Computed values

Ca<sub>2</sub>FeNbO<sub>6</sub> (P4/mmm) was studied in LAK, where its near-Fermi-level density of states (DOS, window half-width ≈ 0.2 eV) equals 0.085 states/eV per atom, its spin polarization near the Fermi level equals -25.47 % and its maximum local spin moment equals 4.131 μB.